{"compound": "LaNbO4", "space_group": "P2/c", "system": "neutral Cu interstitial, 24-atom cell", "method": "PBEsol", "largest atomic shift in the host crystal [Å]": 0.266}
{"compound": "W3MoS7Se", "space_group": "Pm, no. 6", "system": "neutral W self-interstitial (W_i), 24-atom cell", "method": "r2SCAN+rVV10", "remark": "doubtful: the cells may differ in a second way, such as a distortion that only some of them made, so their differences needn't come from the stated change", "largest atomic shift in the host crystal [Å]": 1.079}
{"compound": "yttrium scandium aluminum nitride (Y6ScAlN8)", "space_group": "R-3m, no. 166", "system": "neutral interstitial Cu atom (Cu_i), 48-atom cell", "method": "r²SCAN", "largest atomic shift in the host crystal [Å]": 1.001}
{"compound": "Pb2SnS2Te", "space_group": "P3m1", "system": "neutral Sn-on-Pb antisite (site 2 of 4), 36-atom cell", "method": "HSE06", "remark": "doubtful: the cells may differ in a second way, such as a distortion that only some of them made, so their differences needn't come from the stated change", "largest atomic shift in the host crystal [Å]": 0.210}
{"compound": "Y-Ni-In compound Y6NiIn2", "space_group": "P-62m, no. 189", "system": "neutral vacancy on the Y sublattice (VY) (14-fold site), 27-atom cell", "method": "r²SCAN", "largest atomic shift in the host crystal [Å]": 0.402}
{"compound": "La3PtSi3", "space_group": "P-1", "system": "neutral Pt interstitial, 28-atom cell", "method": "r²SCAN", "largest atomic shift in the host crystal [Å]": 0.555}
{"compound": "yttrium copper sulfide (YCuS2)", "space_group": "P2_1/c, no. 14", "system": "neutral interstitial H atom (H_i), 32-atom cell", "method": "r²SCAN", "largest atomic shift in the host crystal [Å]": 0.383}
{"compound": "magnesium yttrium copper germanide (Mg3Y3CuGe2)", "space_group": "P-62m, no. 189", "system": "neutral interstitial H atom (H_i), 27-atom cell", "method": "r²SCAN", "largest atomic shift in the host crystal [Å]": 0.111}
{"compound": "iridium indium oxide (Ir2InO6)", "space_group": "P-31m, no. 162", "system": "neutral interstitial N atom (N_i), 27-atom cell", "method": "r²SCAN", "largest atomic shift in the host crystal [Å]": 0.956}
{"compound": "zirconium gold tin carbide (Zr4AuSnC2)", "space_group": "P-6m2, no. 187", "system": "neutral interstitial H atom (H_i), 32-atom cell", "method": "r²SCAN", "largest atomic shift in the host crystal [Å]": 0.173}
{"compound": "Ta-W-Mo compound Ta5W5Mo2", "space_group": "C2/m, no. 12", "system": "neutral vacancy on the Ta sublattice (VTa) (next to 2 Mo, 6 Ta and 6 W), 36-atom cell", "method": "r²SCAN", "largest atomic shift in the host crystal [Å]": 0.109}
{"compound": "TiSi2NbC4", "space_group": "P3m1", "system": "neutral O interstitial, 32-atom cell", "method": "r²SCAN", "largest atomic shift in the host crystal [Å]": 0.100}
{"compound": "hafnium niobium sulfide (Hf3NbS8)", "space_group": "P-3m1, no. 164", "system": "neutral Nb self-interstitial (Nb_i), 36-atom cell", "method": "r2SCAN+D3(BJ)", "remark": "doubtful: the result may have an error that comes from the set-up or the analysis", "largest atomic shift in the host crystal [Å]": 1.704}
{"compound": "Mg-Pd-In compound MgPd14In", "space_group": "P4/mmm, no. 123", "system": "neutral interstitial B atom (B_i), 32-atom cell", "method": "r²SCAN", "largest atomic shift in the host crystal [Å]": 0.191}
{"compound": "Ru-Rh compound RuRh7", "space_group": "Fm-3m, no. 225", "system": "neutral interstitial O atom (O_i), 32-atom cell", "method": "r²SCAN", "largest atomic shift in the host crystal [Å]": 0.262}
{"compound": "RbSbTe2", "space_group": "R3m, no. 160", "system": "neutral interstitial F atom (F_i), 28-atom cell", "method": "PBEsol", "largest atomic shift in the host crystal [Å]": 0.086}